An ordered monolayer of the thiol C12H23F3S (R-SH → RS* + H*, R = 12,12,12-trifluorododecyl, H* on a surface anion) on pristine (10-10) surface of wurtzite ZnO was studied in BEEF-vdW on rev-vdW-DF2 geometries (remark: not checked against measurements; a small difference, which magnifies errors), where its reaction energy per added molecule (on going from 2.39 to 2.98 per nm², negative if favourable) equals -2.4 eV and its reaction energy per added molecule (on going from 2.98 to 3.98 per nm², negative if favourable) equals -2.0 eV.